We ran DFT-HSE06 on the (100) surface of V5Mo7 (space group C2/m) (6.5 Å film) and found that its electron work function is 4.8 eV.